First-principles data

Compound, Symmetry, System, Method, Median mean free path Λ of thermal energy carriers [nm], Thermal-conductivity-weighted median phonon group velocity [km/s], Median lifetime of heat-carrying phonons [ps]
monoclinic Ga₂MnMoO₆, C2/c, at 600 K, r2SCAN+U, 36, 3.2, 9.3